Crystal & Symmetry & Functional & Remark & net spin moment [μB/atom] \\
\hline
CdMnTe$_2$ & #156 & LDA & not the ground state & 1.25 \\